Simulation summary

At the HSE level, ZrIr2Cu (P4/mmm) shows an elastic constant C13 of 187.4 GPa, an elastic constant C33 of 339.9 GPa, an elastic constant C44 of 122.6 GPa, a Poisson's ratio (Hill average) of 0.301, a longitudinal speed of sound in a polycrystal of 5.022 km/s and a transverse speed of sound in a polycrystal of 2.681 km/s. At the r²SCAN level, TlInS$_{2}$ (R3m) shows an elastic constant C13 of 29.91 GPa, an elastic constant C33 of 91.75 GPa, an elastic constant C44 of 21.01 GPa, a Poisson's ratio (Hill average) of 0.297, a longitudinal speed of sound in a polycrystal of 3.591 km/s and a transverse speed of sound in a polycrystal of 1.931 km/s. At the GGA-PBEsol level, CsNa$_{2}$BiBr$_{6}$ (R3) shows an elastic constant C13 of 9.36 GPa, an elastic constant C33 of 19.74 GPa, an elastic constant C44 of 5.19 GPa, a Poisson's ratio (Hill average) of 0.343, a longitudinal speed of sound in a polycrystal of 2.164 km/s and a transverse speed of sound in a polycrystal of 1.058 km/s. At the HSE level, CsRbLi$_{2}$Te$_{2}$ (P4mm) shows an elastic constant C13 of 10.80 GPa, an elastic constant C33 of 22.76 GPa, an elastic constant C44 of 7.38 GPa, a Poisson's ratio (Hill average) of 0.253, a longitudinal speed of sound in a polycrystal of 2.745 km/s and a transverse speed of sound in a polycrystal of 1.578 km/s. At the GGA-PBEsol level, NaRhF6 (R-3) shows an elastic constant C13 of 5.96 GPa, an elastic constant C33 of 18.39 GPa, an elastic constant C44 of 11.12 GPa, a largest spin moment on one atom of 1.033 μB, a Poisson's ratio (Hill average) of 0.115 and a longitudinal speed of sound in a polycrystal of 2.022 km/s. According to GGA-PBEsol, ordered Hg$_{0.25}$Mg$_{0.75}$S (R3m) has an elastic constant C13 of 40.52 GPa, an elastic constant C33 of 90.77 GPa, an elastic constant C44 of 15.09 GPa, a Poisson's ratio (Hill average) of 0.366, a longitudinal speed of sound in a polycrystal of 4.750 km/s and a transverse speed of sound in a polycrystal of 2.187 km/s. At the GGA-PBEsol level, BaSr$_{2}$Y (P4/mmm) shows an elastic constant C13 of 13.12 GPa, an elastic constant C33 of 15.99 GPa, an elastic constant C44 of 15.01 GPa, a Drude plasma energy (mean over directions) of 1.991 eV, a Drude plasma energy (in the basal plane) of 2.205 eV and a Drude plasma energy (along c) of 1.472 eV. At the PBEsol+D4 level, Na$_{2}$MgSiSe$_{4}$ (I-42m) shows an elastic constant C13 of 16.40 GPa, an elastic constant C33 of 94.88 GPa, an elastic constant C44 of 11.50 GPa, a Poisson's ratio (Hill average) of 0.307, a longitudinal speed of sound in a polycrystal of 3.658 km/s and a transverse speed of sound in a polycrystal of 1.929 km/s. According to GGA-PBEsol, ordered AlP$_{0.8}$As$_{0.2}$ (I-4m2) has an elastic constant C13 of 63.80 GPa, an elastic constant C33 of 123.3 GPa, an elastic constant C44 of 57.57 GPa, a Poisson's ratio (Hill average) of 0.275, a Vickers hardness (empirical estimate) of 6.702 GPa and a longitudinal speed of sound in a polycrystal of 7.347 km/s. At the HSE level, LaLu$_{2}$Zn (P4mm) shows an elastic constant C13 of 31.22 GPa, an elastic constant C33 of 63.99 GPa, an elastic constant C44 of 33.59 GPa, a Poisson's ratio (Hill average) of 0.240, a longitudinal speed of sound in a polycrystal of 3.144 km/s and a transverse speed of sound in a polycrystal of 1.839 km/s. At the SOGGA level, KNaZn$_{2}$As$_{2}$ (P-3m1) shows an elastic constant C13 of 12.44 GPa, an elastic constant C33 of 36.05 GPa, an elastic constant C44 of 16.96 GPa, a Poisson's ratio (Hill average) of 0.217, a longitudinal speed of sound in a polycrystal of 4.229 km/s and a transverse speed of sound in a polycrystal of 2.542 km/s. At the GGA-PBEsol level, CaMgPH (P4/nmm) shows an elastic constant C13 of 31.73 GPa, an elastic constant C33 of 53.94 GPa, an elastic constant C44 of 30.92 GPa, a Poisson's ratio (Hill average) of 0.228, a longitudinal speed of sound in a polycrystal of 6.192 km/s and a transverse speed of sound in a polycrystal of 3.674 km/s. At the DFT-LDA level, Cd$_{2}$Mg$_{2}$SSe$_{3}$ (P3m1) shows an elastic constant C13 of 41.47 GPa, an elastic constant C33 of 84.80 GPa, an elastic constant C44 of 14.11 GPa, a Poisson's ratio (Hill average) of 0.370, a longitudinal speed of sound in a polycrystal of 4.180 km/s and a transverse speed of sound in a polycrystal of 1.898 km/s. At the rVV10 level, VWS3Se (P3m1) shows an elastic constant C13 of 12.15 GPa, an elastic constant C33 of 55.47 GPa, an elastic constant C44 of 10.82 GPa, a largest spin moment on one atom of 0.791 μB and a Poisson's ratio (Hill average) of 0.259. According to GGA-PBEsol, KBaAs (P63/mmc) has an elastic constant C13 of 12.34 GPa, an elastic constant C33 of 50.10 GPa, an elastic constant C44 of 21.71 GPa, a Poisson's ratio (Hill average) of 0.254, a longitudinal speed of sound in a polycrystal of 3.450 km/s and a transverse speed of sound in a polycrystal of 1.982 km/s. At the GGA-PBEsol level, RbMg4As3 (P4/mmm) shows an elastic constant C13 of 9.22 GPa, an elastic constant C33 of 39.74 GPa, an elastic constant C44 of 5.76 GPa and a Poisson's ratio (Hill average) of 0.269.